With r²SCAN, we obtain for an O atom (of a hydroxyl; neighbours Ga at 1.92 Å (which has 5 O), Ga at 2.17 Å (5 O); H at 0.970 Å; 0.97 Å from the defect) at interstitial H (charge -1; as a hydroxyl; nearest metals Ga at 2.3 Å, Ga at 2.3 Å, Zn at 3.0 Å, Ga at 3.0 Å and Ga at 3.1 Å) in non-crystalline Ga-Zn oxide of metal composition Ga:Zn = 5:1 (remark: not checked against measurements; a learned potential made the glass; the structure isn't a minimum in HSE06; metals trap two of the electrons; without the cell's charged background, about 0.2 eV higher per unit of positive charge; with the core hole its sign may differ) an O 1s BE shift (initial state only) vs. mean O BE of the defect-free film of -0.64 eV and an O 1s BE shift (initial state only, same atom, defective minus pristine) of -0.20 eV.
Calculations on an O atom (bonded to 4 Zn; 2.99 Å from the defect) at interstitial H (charge +1; as a hydroxyl; nearest metals Zn at 2.3 Å, Zn at 2.5 Å, Zn at 2.5 Å, Zn at 2.5 Å and In at 2.6 Å) in non-crystalline In-Zn oxide of metal composition In:Zn = 1:3 with r²SCAN (remark: not checked against measurements; a learned potential made the glass; without the cell's charged background, about 0.2 eV higher per unit of positive charge; with the core hole its sign may differ) yield an O 1s BE shift (initial state only) vs. mean O BE of the defect-free film of 0.30 eV and an O 1s BE shift (initial state only, same atom, defective minus pristine) of 0.19 eV.